At the RPBE ΔSCF on r²SCAN+rVV10 geometries level, a Ti atom (in Cl3Ti; bonded to 3 Cl, and to N and Ti of the surface) of the adsorbed product of the step TiCl4 → TiCl3* + Cl* on bare TiN(100) (coverage 0.86 per nm²) (remark: its lab check passed, but had no case like this; not fully relaxed in its magnetic state; the product may have lower forms; less sure for a transition metal in a compound) shows a ΔE_B(Ti 2p3/2) relative to the substrate line of -0.62 eV. According to PBEsol ΔSCF on r²SCAN+rVV10 geometries, a surface Ti atom (bonded to 5 O, and to O of the adsorbate; 0.7 Å below the adsorbate-free surface's top heavy atom) beside intact adsorbed CF3COOH on clean anatase-TiO₂(101) slab (at a coverage of 0.86/nm²) (remark: its lab check passed, but had no case like this; less sure for a transition metal in a compound) has a ΔE_B(Ti 2p3/2) relative to the substrate line of 0.10 eV.